Formula & System & Functional & Remark & Highest occupied energy level of the slab with respect to vacuum [eV] & CBM of the slab vs. vacuum [eV] \\
\hline
initially clean Si(100)-p(2×2) with buckled dimers after adsorption of 10.2 F atoms per nm² & surface area of 1.18 nm² per cell & r2SCAN+rVV10 & a rebuilt layer, which a real surface needn't reach; this method missed its lab check on level shifts & -6.71 & -5.45 \\